DFT results

1. amorphous In-Ga-Zn oxide (In:Ga:Zn = 2:3:1), O atom (bonded to 2 In, 1 Ga and 1 Zn; to 2 In and 1 Ga without the defect; 3.91 Å from the defect) at interstitial H (charge -1; as a hydroxyl; nearest metals Zn at 2.4 Å, Ga at 2.6 Å, In at 2.7 Å, In at 2.8 Å and Ga at 3.0 Å): LAK on r²SCAN geometries (remark: such values missed their lab check; a learned potential made the glass; it may ionize in a larger cell; metals trap two of the electrons, and in HSE06 such forms are almost never as stable as charge +1) ¹⁷O quadrupole coupling constant (C_Q) -3.05 MHz
2. sapphire (aluminum oxide), Y–Zr complex (Y_Al–Zr_Al), charge -1, spin 1, about C1 symmetry, nucleus: Al with 6 O at 1.73 to 2.05 Å, 3.64 Å from the atom with the most spin: HSE06 (remark: the isotropic part lacks core polarization) isotropic hyperfine parameter a for ²⁷Al 9.87 MHz, ²⁷Al anisotropic hyperfine constant b (A∥ = a + 2b) 0.68 MHz
3. cuprite copper(I) oxide, Cl at the O position, total magnetic moment 1 μB for q = 0 and 0 μB for q = -1, metastable configuration at q = -1: HISS (remark: it has rearranged away from the named sites; one charge is never the lowest (negative U); such values missed their lab check) emission FWHM at 0 K for electron capture in charge state 0 0.19 eV, emission FWHM at 0 K for hole capture in charge state -1 0.18 eV
4. Ru substituting for Cu at the (112)[1-10] symmetric tilt grain boundary in θ-CuAl2, one solute atom per 0.83 nm²: PBEsol (remark: not checked against measurements; the fracture surfaces are metastable) effect of solute on work of separation, per solute atom, Rice-Wang (positive = cohesion-enhancing, negative = embrittling), ground-state solute site on either fracture surface 0.63 eV